Computed values

TiFeCoSn (space group F-43m), (110) surface, 4.2 Å film by PBEsol+SOC (remark: doubtful: it includes the strain energy of another functional's geometry) -> E_surf 1.94 J/m^2
monoclinic PdAuBi₄ (space group P2₁/c, monoclinic), (010) face, 10.2 Å slab by r²SCAN -> E_surf 0.35 J/m^2
hexagonal Cu₃Sn (space group P6₃/mmc, hexagonal), (112̄0) face, 13.7 Å slab by BEEF-vdW (remark: doubtful: it includes the strain energy of another functional's geometry) -> E_surf 0.93 J/m^2
monoclinic TiMo₃ (space group P2₁/m, monoclinic), (010) face, 8.8 Å slab by GGA-PBEsol -> E_surf 2.86 J/m^2
trigonal RuCo₂Ag (space group P3m1, trigonal), (112̄0) face, 5.3 Å slab by GGA-PBEsol -> E_surf 2.25 J/m^2
rhombohedral In₄GaTe₃Se₂ (space group R3m, rhombohedral), (010) face, 4.2 Å slab by GGA-PBEsol -> E_surf 0.23 J/m^2
trigonal MgSc₂Pd₃ (space group P3̄m1, trigonal), (101̄0) face, 7.9 Å slab by WC (remark: doubtful: it includes the strain energy of another functional's geometry) -> E_surf 1.58 J/m^2
GeC (space group P-6m2), (11-20) surface, 4.8 Å film by PET-MAD-S 1.6 (machine-learned potential) -> E_surf 1.96 J/m^2